Calculated properties

Formula & System & Functional & Remark & Reactive adsorption energy relative to the gas-phase molecule (negative = exothermic) [eV] \\
\hline
SiH2(NHtBu)2 adsorbed on fluorinated β-Ga2O3(010), with 2.9 terminal F and 8.7 bridging F per nm² & coverage 0.49 per nm², reacted: split into SiC8H21N2F (with F from the surface, on Ga) and H (on Ga), 1 Si-H bond opened & r²SCAN+rVV10 & not checked against measurements; the surface is metastable, as it has a lower form; other products may be lower & -3.22 \\
atomic Cl adsorbed on α-cristobalite SiO2(101) with 2.4 OSiMe3 and 2.4 OH per nm² & coverage 0.61 per nm², reacted: on 1 Si, CH3 came loose from the slab, and in the surface 1 Si-C bond opened & HSE06-D3//r²SCAN+rVV10 & not checked against measurements; one of several forms of this termination; other products may be lower & -1.30 \\
GaMe3 adsorbed on chlorinated rutile TiO2(110), with 2.6 terminal Cl and 2.6 bridging Cl per nm² & coverage 0.87 per nm², reacted: split into GaCH3 (on Cl and O) and C2H6 (unbound), 2 Ga-C bonds opened and 1 C-C bond formed & HSE06-D3//r²SCAN+rVV10 & not checked against measurements; electrons probably enter the slab's conduction band, so it's sensitive to the cell and method; depends on the slab's thickness; other products may be lower & -2.40 \\
HfCl$_4$/Si(100) adsorption system, bare p(2×2) substrate with buckled dimers & coverage 0.85 per nm², reacted: split into HfCl2 (on Si) and 2 × Cl (on Si), 2 Hf-Cl bonds opened & rev-vdW-DF2//r²SCAN+rVV10 & the same calculation in r2SCAN+rVV10 missed its lab check; other products may be lower & -2.10 \\